optB88-vdW predicts that Nb2Mo7W5 (Pm) (remark: doubtful: it includes the strain energy of another functional's geometry) has an alloy formation enthalpy from the R-3m parent compounds NbMo6 and NbW6 of -5.849 meV atom⁻¹.